Simulation summary

formula; space group; system; method; result; observed
indium scandium aluminum nitride In2ScAlN4; P3m1, no. 156; constrained to the In2GaAlN4 lattice; DFT (PBE); "Hill shear modulus 53.39 GPa; modulus of elasticity (Hill average) 145.2 GPa; second-order elastic constant C11 253.6 GPa; second-order elastic constant C12 134.5 GPa; second-order elastic constant C13 126.8 GPa"; -
stishovite (silica); P4_2/mnm, no. 136; ε_[110] = -1.2%, uniaxial; DFT (PBE); "length of lattice vector a 4.206 Å; unit-cell edge length c 2.703 Å; ρ 4.174 g/cm^3; nearest-neighbor distance averaged over all atoms 1.777 Å; shortest O nearest-neighbour distance 1.773 Å; maximum distance from O to its first-shell neighbors 1.831 Å"; "unstrained SiO2 (stishovite (rutile structure), P42/mnm): density 4.29 g/cm³ (298 K); unstrained SiO2 (stishovite, P42/mnm): a = 4.18, c = 2.67 Å (298 K)"